AgMo2Te4 (Fd-3m), lattice fixed to that of Cr2AgTe4 by PBEsol → net moment 0.53 μB per atom
CrCuHfSe4 (P2/m) by PBEsol → net moment 0.43 μB per atom